Computed values

Within BLYP, Ta2NbV3Mn6 (space group Cmmm, #65) (+1% biaxial strain in the (010) plane) is found to have a DOS within ~0.4 eV of EF of 0.525 states/eV per atom.